HSE06 with spin-orbit coupling gives thallium calcium bromide (TlCaBr3) [R3c] a HSE06 VBM valley splitting of 133 meV and a HSE06+SOC band gap indirectness (E_dir − E_g) of 0.10 eV.
HSE06 with spin-orbit coupling predicts that BiHgBaK [F-43m] has a HSE06 VBM valley splitting of 0.000 meV and a HSE06+SOC band gap indirectness (E_dir − E_g) of 0.00 eV.